Q: What does DFT (r2SCAN) give for the (101) surface of La2Ni2Ag (P4/mbm) (11.8 Å film)?
A: The average nearest-neighbour interatomic distance is 2.624 Å, the z$_{max}$ − z$_{min}$ of the slab's atomic positions is 11.20 Å and the shortest nearest-neighbor distance is 2.357 Å.

Q: What does DFT-LDA give for a slab model of the (110) surface of WRh$_8$ (≈11-Å-thick layer, film plane {100} in the underlying cubic frame, outermost Rh exchanged for Pt)?
A: The density of states N(E) averaged over approximately E$_F$ ± 0.2 eV is 0.934 states/eV per atom.

Q: What does DFT (PBEsol) give for neutral antisite lead on the lithium sublattice (PbLi) (site 2 of 2) in Li$_2$CaPbCl$_6$ (R3) (30-atom supercell)?
A: The net μ$_{spin}$ per cell is 1 μ_B and the maximum local spin moment is 0.239 μ_B.

Q: What does mBEEF give for a lead atom occupying a bismuth lattice site (PbBi) (site 2 of 3) in BaSrMg$_2$Bi$_4$ (I4mm) (1 in every 20 substituted) (remark: doubtful: the moment doesn't fit the electron count, so bands are partly filled on this k-mesh)?
A: The net μ$_{spin}$ per cell is 0.504 μ_B and the maximum local spin moment is 0.026 μ_B.

Task: estimate the DFT-LDA result for In$_3$Al$_5$PAs$_7$ (Cm).
Answer: calculated largest gap near E$_F$ 0.478 eV and calculated energy of the lowest unoccupied state relative to the highest occupied state 0.478 eV

Task: estimate the hybrid DFT (HSE06) result for V$_4$Cr(10$\bar{1}$1) (R$\bar{3}$m) (10.3 Å thick film).
Answer: density of states N(E) averaged over approximately E$_F$ ± 0.2 eV 0.750 states/eV per atom

Task: estimate the N12 result for ZrAuGa(001) (Pnma) (11.8 Å thick film).
Answer: E$_{vac}$ − E$_F$ 3.7 eV

Q: What does PET-OMat-S (machine-learned potential) give for Ca$_2$Li$_8$AsP$_3$ (Pm)?
A: The enthalpy of formation is -0.9 eV atom⁻¹.

Q: What does r2SCAN+rVV10+SOC give for MoIr$_2$(010) (Cmcm) (14.3 Å thick film) (remark: doubtful: it includes the strain energy of another functional's geometry)?
A: The surface energy γ is 3.8 J/m².

Q: What does BEEF-vdW give for Y$_5$Ir$_3$ (P6$_3$/mcm)?
A: The density of states N(E) averaged over approximately E$_F$ ± 0.4 eV is 0.719 states/eV per atom.

Q: What does vdW-DF-cx give for a sheet of BeSe?
A: The valence band maximum below the vacuum level is 5.9 eV.

Task: estimate the DFT (PBEsol) result for the (010) surface of Ca2CrNbO6 (P21/c) (5.5 Å film) (remark: not the ground state).
Answer: electron affinity 2.9 eV

Q: What does DFT (PBEsol) give for the (11-20) surface of KLiPdCl6 (P312) (6.3 Å film)?
A: The calculated band gap is 1.8 eV.

Task: estimate the DFT (PBEsol) result for a tungsten atom occupying a hafnium lattice site (WHf) (site 4 of 5) in Hf$_7$TiC$_2$N$_2$ (Pmm2) (1 in every 21 substituted).
Answer: density of states N(E) averaged over approximately E$_F$ ± 0.4 eV 0.482 states/eV per atom

Q: What does BEEF-vdW give for an oxygen atom occupying a carbon lattice site (OC) in Si$_3$C (P$\bar{6}$m2) (1 in every 8 substituted)?
A: The substitutional energy is -1.8 eV.

Q: What does DFT (PBEsol) give for AgF$_3$ (Pnma)?
A: The density of states N(E) averaged over approximately E$_F$ ± 0.4 eV is 0.294 states/eV per atom.

Q: What does hybrid DFT (HSE06) give for the (010) surface of GaAlNSb (Cc) (7.5 Å film)?
A: The average nearest-neighbour interatomic distance is 2.062 Å, the z$_{max}$ − z$_{min}$ of the slab's atomic positions is 6.488 Å and the shortest nearest-neighbor distance is 1.824 Å.

Q: What does vdW-DF-cx give for a neutral vacant fluorine site (VF) (next to 1 Ga) in Ag$_2$CrGaF$_8$ (Cmmm) (24-atom supercell) (remark: doubtful: the moment doesn't fit the electron count, so bands are partly filled on this k-mesh)?
A: The net μ$_{spin}$ per cell is 6.259 μ_B and the maximum local spin moment is 2.754 μ_B.

Q: What does DFT (r2SCAN) give for ZrNi$_2$Si$_2$(100) (I4/mmm) (9.3 Å thick film)?
A: The density of states N(E) averaged over approximately E$_F$ ± 0.2 eV is 0.665 states/eV per atom.

Q: What does HISS+SOC give for BaNiF$_6$(11$\bar{2}$0) (R$\bar{3}$m) (7.3 Å thick film)?
A: The calculated E$_g$^dir is 5.119 eV.

Q: What does HISS give for MgHg$_2$S$_3$(010) (Imm2) (6.1 Å thick film)?
A: The valence band maximum below the vacuum level is 6.9 eV.

Q: What does MVS give for a neutral vacant indium site (VIn) (site 2 of 2) in MnIn$_2$HfO$_6$ (R3) (40-atom supercell)?
A: The net μ$_{spin}$ per cell is 17 μ_B and the maximum local spin moment is 4.538 μ_B.

Q: What does DFT (r2SCAN) give for Hf$_2$ZrTaSi$_2$ (Fmm2)?
A: The density of states N(E) averaged over approximately E$_F$ ± 0.4 eV is 0.404 states/eV per atom.

Task: estimate the DFT (PBEsol) result for La$_8$Sb$_5$Te (I$\bar{4}$).
Answer: density of states N(E) averaged over approximately E$_F$ ± 0.4 eV 0.913 states/eV per atom

Q: What does hybrid DFT (HSE06) give for neutral antisite gold on the sulfur sublattice (AuS) in Mn$_2$AuS$_4$ (Fd$\bar{3}$m) (28-atom supercell)?
A: The density of states N(E) averaged over approximately E$_F$ ± 0.4 eV is 0.239 states/eV per atom, the spin polarisation near the Fermi level is 97.51 %, the net μ$_{spin}$ per cell is 29 μ_B and the maximum local spin moment is 3.741 μ_B.

Q: What does DFT (PBEsol) give for HfPd$_2$Cu(100) (I4/mmm) (5.9 Å thick film)?
A: The density of states N(E) averaged over approximately E$_F$ ± 0.2 eV is 1.029 states/eV per atom.

Task: estimate the DFT (PBEsol) result for Bi4O4TeS (Cmmm) (remark: doubtful: the gap is so narrow that the bands may be inverted).
Answer: hole conductivity effective mass (directional harmonic mean) 0.466 m_0

Task: estimate the hybrid DFT (HSE06) result for a neutral P vacancy (site 1 of 4) in In5Ga3P4As4 (R3m) (48-atom cell).
Answer: calculated largest gap near E$_F$ 0.247 eV, calculated energy of the lowest unoccupied state relative to the highest occupied state 0.000 eV and maximum local spin moment 0.092 μ_B

Task: estimate the DFT (r2SCAN) result for MgCd$_3$Se$_2$Te$_2$ (Cm).
Answer: average distance between Se and its 4 nearest neighbours 2.647 Å

Task: estimate the DFT (r2SCAN) result for a germanium atom occupying a gallium lattice site (GeGa) (site 2 of 2) in InGa$_2$AlAs$_4$ (Pm) (1 in every 8 substituted) (remark: doubtful).
Answer: substitutional energy 1.4 eV

Task: estimate the hybrid DFT (HSE06) result for a slab model of the (001) surface of Zr$_3$Au$_2$Zn$_4$ (film thickness ca. 14 Å, Miller–Bravais indices {10-11} in the hexagonal parent, Mg substitution at the outermost Zn positions).
Answer: calculated band gap 0.0 eV

Q: What does DFT (r2SCAN) give for a manganese atom occupying an iron lattice site (MnFe) in Rh2O3(II)-type Fe$_2$O$_3$ (Pbcn) (1 in every 16 substituted)?
A: The a-axis length is 7.404 Å, the b is 5.078 Å, the cell length c is 5.226 Å and the relative change in mean atomic volume is -1.959 %.